{"compound": "V5Pd", "space_group": "P4/mmm", "system": "-0.8% biaxial strain in the (001) plane", "method": "MEAM (force field)", "elastic strain energy [meV atom⁻¹]": 1.465, "⟨σ_∥⟩ (tension positive) [GPa]": -2.098}
{"compound": "wurtzite InAs", "space_group": "P6_3mc", "system": "under uniaxial strain of +3% in the [0001] direction", "method": "PBE0", "remark": "doubtful: the result may have an error that comes from the set-up or the analysis", "elastic strain energy [meV atom⁻¹]": 6.555, "axial stress under uniaxial loading (tensile positive) [GPa]": 3.416}
{"compound": "CsNaBi2Ti4O12", "space_group": "Amm2", "system": "-1% biaxial strain in the (001) plane", "method": "MACE-MPA-0 (machine-learned potential)", "elastic strain energy [meV atom⁻¹]": 1.654, "⟨σ_∥⟩ (tension positive) [GPa]": -1.818}
{"compound": "PtAg", "space_group": "R-3m", "system": "-0.5% biaxial strain in the (0001) plane", "method": "PET-OMat-S (machine-learned potential)", "elastic strain energy [meV atom⁻¹]": 0.720, "⟨σ_∥⟩ (tension positive) [GPa]": -1.417}
{"compound": "V3Co", "space_group": "Pm-3n", "system": "+1% uniaxial strain along [110]", "method": "PET-OMat-S (machine-learned potential)", "elastic strain energy [meV atom⁻¹]": 0.854, "axial stress under uniaxial loading (tensile positive) [GPa]": 2.210}
{"compound": "WIrO4", "space_group": "Cmmm", "system": "-1% biaxial strain in the (100) plane", "method": "PET-OMAD-S (machine-learned potential)", "elastic strain energy [meV atom⁻¹]": 3.968, "⟨σ_∥⟩ (tension positive) [GPa]": -6.064}
{"compound": "lead cadmium sulfide (Pb6CdS7)", "space_group": "I4/mmm", "system": "-1% equibiaxial strain in (001)", "method": "DFT-PBEsol", "elastic strain energy [meV atom⁻¹]": 2.582, "⟨σ_∥⟩ (tension positive) [GPa]": -1.603}
{"compound": "δ-GaSe", "space_group": "P6_3mc", "system": "under uniaxial strain of +2.4% in the [1-100] direction", "method": "PET-OMAD-S+D3(BJ) (machine-learned potential)", "elastic strain energy [meV atom⁻¹]": 3.433, "axial stress under uniaxial loading (tensile positive) [GPa]": 1.979}
{"compound": "W-Ru-Co compound W2RuCo5", "space_group": "Amm2", "system": "under uniaxial strain of +1.5% in the [010] direction", "method": "PET-OMat-S (machine-learned potential)", "elastic strain energy [meV atom⁻¹]": 2.919, "axial stress under uniaxial loading (tensile positive) [GPa]": 5.161}
{"compound": "YSi2", "space_group": "P6/mmm", "system": "+1.12% shear strain between [1-100] and [11-20]", "method": "DFT (LDA)", "remark": "doubtful: the k-mesh, or the interpolation on it, may be too coarse", "elastic strain energy [meV atom⁻¹]": -0.362, "shear stress [GPa]": -0.422}
{"compound": "pyrochlore In2Si2O7", "system": "+1% equibiaxial strain in (001)", "method": "DFT-r2SCAN", "elastic strain energy [meV atom⁻¹]": 2.756, "⟨σ_∥⟩ (tension positive) [GPa]": 4.996}
{"compound": "Ge2SeTe", "system": "sheet, -1.5% biaxial strain in its plane", "method": "PET-OMAD-S (machine-learned potential)", "elastic strain energy [meV atom⁻¹]": 3.479, "mean in-plane 2D stress (positive = tensile) [N/m]": -0.908}
{"compound": "Mn-Ni compound MnNi10", "space_group": "C2/m", "system": "under uniaxial strain of +3.6% in the [010] direction", "method": "MEAM (force field)", "elastic strain energy [meV atom⁻¹]": 6.465, "axial stress under uniaxial loading (tensile positive) [GPa]": 5.363}
{"compound": "YbNiIn2", "space_group": "Cmcm", "system": "-3% uniaxial strain along [010], other dimensions held", "method": "MACE-MPA-0 (machine-learned potential)", "elastic strain energy [meV atom⁻¹]": 3.751, "axial stress under uniaxial loading (tensile positive) [GPa]": -1.929}
{"compound": "ordered Cd0.2Zn0.8O", "space_group": "I4/mmm", "system": "+2% biaxial strain in (001), no Poisson relaxation", "method": "DFT-r2SCAN", "elastic strain energy [meV atom⁻¹]": 8.965, "⟨σ_∥⟩ (tension positive) [GPa]": 6.513}
{"compound": "scandium oxide (Sc2O3)", "space_group": "Pbca", "system": "+3.6% equibiaxial strain in (100)", "method": "PET-OMAD-S (machine-learned potential)", "elastic strain energy [meV atom⁻¹]": 25.54, "⟨σ_∥⟩ (tension positive) [GPa]": 9.505}
{"compound": "Cd4SeTeS2", "space_group": "Amm2", "system": "-0.8% biaxial strain in the (100) plane", "method": "DFT (LDA)", "elastic strain energy [meV atom⁻¹]": 0.927, "⟨σ_∥⟩ (tension positive) [GPa]": -0.678}
{"compound": "Fe-Ir-Ni compound Fe3Ir2Ni5", "space_group": "P3m1", "system": "under uniaxial strain of +1.5% in the [0001] direction", "method": "PET-OMat-S (machine-learned potential)", "elastic strain energy [meV atom⁻¹]": 2.347, "axial stress under uniaxial loading (tensile positive) [GPa]": 4.144}
{"compound": "Ba-Au-Ag compound BaAuAg", "space_group": "C2/m", "system": "under uniaxial strain of -0.75% in the [100] direction", "method": "MACE-MPA-0 (machine-learned potential)", "elastic strain energy [meV atom⁻¹]": 0.213, "axial stress under uniaxial loading (tensile positive) [GPa]": -0.305}
{"compound": "Ga2 Se2 Te1", "space_group": "I4_1md", "system": "-0.5% equibiaxial strain in (100)", "method": "MACE-MPA-0 (machine-learned potential)", "elastic strain energy [meV atom⁻¹]": 0.257, "⟨σ_∥⟩ (tension positive) [GPa]": -0.273}
{"compound": "platinum fluoride (PtF4)", "space_group": "I4_1md", "system": "under uniaxial strain of +1.5% in the [110] direction", "method": "DFT-PBEsol", "elastic strain energy [meV atom⁻¹]": -0.430, "axial stress under uniaxial loading (tensile positive) [GPa]": 0.356}
{"compound": "ordered GaTe0.25Se0.75", "space_group": "P6_3mc", "system": "under uniaxial strain of +1% in the [1-100] direction", "method": "PET-OMAD-S+D3(BJ) (machine-learned potential)", "elastic strain energy [meV atom⁻¹]": 0.585, "axial stress under uniaxial loading (tensile positive) [GPa]": 0.774}
{"compound": "NaTaF6", "space_group": "Fm-3m", "system": "+3% biaxial strain in the (111) plane, other dimensions held", "method": "PET-OMat-S+D3(BJ) (machine-learned potential)", "elastic strain energy [meV atom⁻¹]": 5.373, "⟨σ_∥⟩ (tension positive) [GPa]": 1.408}
{"compound": "silver cadmium aluminum selenide (AgCd2AlSe4)", "space_group": "Cm", "system": "under uniaxial strain of +1.5% in the [100] direction", "method": "DFT-PBEsol", "elastic strain energy [meV atom⁻¹]": 0.722, "axial stress under uniaxial loading (tensile positive) [GPa]": 0.633}